First-principles data

Formula & System & Method & Mean Bader charge per atom for 4 Zr atoms lying 3.5 Å from the defect center [e] & Mean Bader charge per atom for 2 O atoms lying 3.6 Å from the defect center [e] & Atoms-in-molecules (AIM) charge of one zirconium atom 4.0 Å from the defect's center [e] & Atoms-in-molecules (AIM) charge of one oxygen atom 4.5 Å from the defect's center [e] & Atoms-in-molecules (AIM) charge of one zirconium atom 5.4 Å from the defect's center [e] \\
\hline
baddeleyite (zirconium(IV) oxide) & substitutional Cd impurity at the Zr site (Cd_Zr), in the q = 0 charge state & r2SCAN & 2.66 & -1.30 & 2.64 & -0.75 & 2.67 \\